First-principles data

## Al₃CuNi₂Hf₃ (space group P-62m)
r²SCAN results
n(Hf 5d) per atom summed over filled states: 3.1
hafnium 5d band centre (filled states only, Fermi level at zero): -2.64 eV
n(Ni 3d) per atom summed over filled states: 8.8
nickel 3d band centre (filled states only, Fermi level at zero): -2.51 eV
n(Cu 3d) per atom summed over filled states: 9.6
copper 3d band centre (filled states only, Fermi level at zero): -4.42 eV